Cs10LiBiCu4Nb4Te20 (space group C2)
functional: HSE06 hybrid DFT
calculated band-gap energy: 0.75 eV

Cs7Zn12InSe16 (space group Cm)
functional: HSE06 hybrid DFT
calculated band-gap energy: 3.28 eV

GdCuHg7Zn7Se8S8 (space group Cm)
functional: r2SCANh
calculated band-gap energy: 0.74 eV

RuRe3C2 (space group Pmn21)
functional: r2SCAN meta-GGA
calculated band-gap energy: 0.00 eV

VAlBeO4 (space group Pnma)
functional: HSE06 hybrid DFT
calculated band-gap energy: 2.69 eV

chalcopyrite AgFeSe2 (space group I-42d)
functional: HSE06 hybrid DFT
calculated band-gap energy: 1.69 eV
experiment: band gap = 0.23 eV (chalcopyrite)

Mn3Y2Te3O18 (space group R-3c)
functional: HSE06 hybrid DFT
calculated band-gap energy: 4.19 eV

RbZr2N3 (space group I4/mmm)
functional: r2SCANh
calculated band-gap energy: 2.08 eV

YSr4O4N (space group I4/m)
functional: DD-RSH-CAM with spin-orbit coupling
calculated band-gap energy: 3.68 eV

Ge6Si6AsS26 (space group P1)
functional: r2SCANh
calculated band-gap energy: 1.38 eV

Rb2NaRuBr6 (space group I4/m)
functional: HSE06 hybrid DFT
calculated band-gap energy: 1.98 eV

IrNi2La2 (space group C2/m)
functional: r2SCAN meta-GGA
calculated band-gap energy: 0.00 eV

GaSb2SeS3Cl (space group P21/m)
functional: G0W0 with spin-orbit coupling
calculated band-gap energy: 2.42 eV

InBiO3 (space group Pnma)
functional: HSE06 hybrid DFT
calculated band-gap energy: 3.66 eV

NaReN2 (space group P63/mmc)
functional: HSE06 hybrid DFT
calculated band-gap energy: 0.69 eV

CdZnTe2 (space group I-42d)
functional: DD-r2SCANH with spin-orbit coupling
calculated band-gap energy: 1.78 eV